We ran DFT-LDA on trigonal ZrSSe [No. 156] and found that its calculated direct gap E_g,dir is 1.118 eV.
We ran HSE06 hybrid DFT on hexagonal cadmium sulfide (CdS) [No. 186] (lattice parameters set to CdSe values) and found that its calculated direct gap E_g,dir is 1.601 eV. As measured, unstrained CdS (P63mc) has a band gap of 2.4 eV (bulk).
When orthorhombic InGa2PAs2 [No. 44] is calculated with DFT (PBEsol), the calculated direct gap E_g,dir is 0.442 eV.
When trigonal yttrium gallium aluminum nitride (YGaAl2N4) [No. 156] (lattice parameters set to InGaAl2N4 values) is calculated with revPBE, the calculated direct gap E_g,dir is 2.605 eV.